Computed values

- barium yttrium indium antimonide Ba3YInSb4 in P212121: HSE06 hybrid DFT volume per atom 38.8 Å3/atom
- RbTlFeCrVO5(PO4) in C2/m: r2SCAN+U modulus of rigidity 23 GPa, E 58 GPa
- Sn2SbO6 in P-1: r2SCAN+rVV10 enthalpy of formation -1.82 eV atom⁻¹
- Cu4ZnO3 in P21/c: r2SCAN meta-GGA enthalpy of formation -0.74 eV atom⁻¹